We ran DFT (LDA) on antipolar orthorhombic (Pbca) HfO2 with Ti on 12.5% of the cation sites (clamped to the polar phase's (111) plane at -2% biaxial strain, in its own lowest orientation, one quasi-random Hf28Ti4O64 cell) (remark: not checked against measurements) and found that its shortest edge of the pseudocubic cell is 4.879 Å, its middle edge of the pseudocubic cell is 4.935 Å and its longest edge of the pseudocubic cell is 5.110 Å.
We ran r²SCAN+rVV10 on antipolar orthorhombic (Pbca) Hf0.5Zr0.5O2 with Ba on 3.12% of the cation sites and compensating vacancies on 1.56% of the O sites (clamped to the polar phase's (111) plane at +1% biaxial strain, in its own lowest orientation, one quasi-random Zr16Hf15BaO63 cell) (remark: not checked against measurements) and found that its shortest edge of the pseudocubic cell is 5.055 Å, its middle edge of the pseudocubic cell is 5.118 Å and its longest edge of the pseudocubic cell is 5.289 Å.
We ran r²SCAN+rVV10 on HfO2:Sc,H (P21/c monoclinic) with 6.25% cation-site Sc and 3.12% anion-site H (relaxed lattice parameters and positions (zero stress), one Hf30Sc2O62H2 SQS, no configurational averaging) (remark: not checked against measurements) and found that its shortest edge of the pseudocubic cell is 5.096 Å, its middle edge of the pseudocubic cell is 5.168 Å and its longest edge of the pseudocubic cell is 5.266 Å.
We ran DFT (LDA) on antipolar orthorhombic (Pbca) ZrO2 with N on 1.56% of the anion sites and Cl on 1.56% of the anion sites (Zr32O62NCl periodic cell, no epitaxial constraint, relaxed lattice) (remark: not checked against measurements) and found that its shortest edge of the pseudocubic cell is 5.005 Å, its middle edge of the pseudocubic cell is 5.049 Å and its longest edge of the pseudocubic cell is 5.225 Å.
We ran r²SCAN+rVV10 on the antipolar Pbca phase of HfO2 with Ba substituted on 6.25% of the cation sites and 3.12% of the O sites vacant for charge compensation (in-plane lattice fixed to the polar phase's (001) plane at -2% biaxial strain, most stable orientation of this phase, one Hf30Ba2O62 special quasirandom structure) (remark: not checked against measurements) and found that its shortest edge of the pseudocubic cell is 4.913 Å, its middle edge of the pseudocubic cell is 5.173 Å and its longest edge of the pseudocubic cell is 5.276 Å.
When tetragonal (P42/nmc) Hf0.5Zr0.5O2 co-doped with 6.25 at.% Ge and 6.25 at.% Ce (cation basis) (relaxed lattice parameters and positions (zero stress), one Hf14Zr14Ge2Ce2O64 SQS, no configurational averaging) is calculated with DFT-r2SCAN (remark: not checked against measurements), the shortest edge of the pseudocubic cell is 5.086 Å, the middle edge of the pseudocubic cell is 5.098 Å and the longest edge of the pseudocubic cell is 5.253 Å.
We ran r²SCAN+rVV10 on non-polar orthorhombic (Pbcn) HfO2 with Y on 12.5% of the cation sites and W on 6.25% of the cation sites (stress-free, one quasi-random Hf26Y4W2O64 cell) (remark: not checked against measurements) and found that its shortest edge of the pseudocubic cell is 4.947 Å, its middle edge of the pseudocubic cell is 5.216 Å and its longest edge of the pseudocubic cell is 5.722 Å.
When Ge,Ti co-doped antipolar orthorhombic Pbca Hf0.5Zr0.5O2 with 6.25% Ge and 6.25% Ti on the cation sites (relaxed lattice parameters and positions (zero stress), one Hf14Zr14Ge2Ti2O64 SQS, no configurational averaging) is calculated with DFT (LDA) (remark: not checked against measurements), the shortest edge of the pseudocubic cell is 4.930 Å, the middle edge of the pseudocubic cell is 4.990 Å and the longest edge of the pseudocubic cell is 5.155 Å.
When tetragonal (P42/nmc) HfO2 co-doped with 3.12 at.% Si and 3.12 at.% Ce (cation basis) (relaxed lattice parameters and positions (zero stress), one Hf30SiCeO64 SQS, no configurational averaging) is calculated with DFT-PBEsol (remark: not checked against measurements; the tetragonal cell is distorted, and is tetragonal only on average), the shortest edge of the pseudocubic cell is 5.053 Å, the middle edge of the pseudocubic cell is 5.076 Å and the longest edge of the pseudocubic cell is 5.194 Å.
We ran DFT-PBEsol on HfO2:La,H (P21/c monoclinic) with 3.12% cation-site La and 1.56% anion-site H (relaxed lattice parameters and positions (zero stress), one Hf31LaO63H SQS, no configurational averaging) (remark: not checked against measurements) and found that its shortest edge of the pseudocubic cell is 5.115 Å, its middle edge of the pseudocubic cell is 5.189 Å and its longest edge of the pseudocubic cell is 5.280 Å.
When antipolar orthorhombic (Pbca) HfO2 with La on 6.25% of the cation sites and compensating vacancies on 1.56% of the O sites (clamped to the polar phase's (001) plane at +2% biaxial strain, in its own lowest orientation, one quasi-random Hf30La2O63 cell) is calculated with r²SCAN+rVV10 (remark: not checked against measurements), the shortest edge of the pseudocubic cell is 4.949 Å, the middle edge of the pseudocubic cell is 5.144 Å and the longest edge of the pseudocubic cell is 5.369 Å.
We ran r²SCAN+rVV10 on Ba-doped tetragonal (P42/nmc) Hf0.5Zr0.5O2 with Ba on 6.25% of cation sites and compensating vacancies on 3.12% of O sites (in-plane lattice fixed to the polar phase's (001) plane at 0% biaxial strain, most stable orientation of this phase, one Hf15Zr15Ba2O62 special quasirandom structure) (remark: not checked against measurements; the tetragonal cell is distorted, and is tetragonal only on average) and found that its shortest edge of the pseudocubic cell is 5.035 Å, its middle edge of the pseudocubic cell is 5.123 Å and its longest edge of the pseudocubic cell is 5.297 Å.